DFT results

## Ag2Cu2TiTe4 (I-42m)
MACE-MPA-0 (machine-learned potential) results
volume: 27.3 Å³/atom

## ZrTiC2 (P-3m1)
PET-OMat-S (machine-learned potential) results
volume: 11.6 Å³/atom

## CSi₄Sn (Imm2), pressurized to 4 GPa
HISS results
volume: 17.6 Å³/atom

## Al₄As₃GaP₂ (I4̄m2), +1.5% uniaxial strain parallel to [110]
PET-OMat-S (machine-learned potential) results
volume: 22.6 Å³/atom